Calculated properties

## KInO2 (No. 166), carriers: electrons, per-atom: 0.05
r2SCAN results
r2SCAN-calculated critical temperature for superconductivity at an electron doping level of 0.05 per atom: 0.0 K
superconducting Tc from an anisotropic r2SCAN calculation with 0.05 extra electrons/atom: 0.0 K
e-ph coupling parameter for 0.05 excess electrons per atom using the r²SCAN functional: 0.22
logarithmic average phonon frequency ω_log at a doping of 0.05 electrons per atom in r2SCAN: 39.6 meV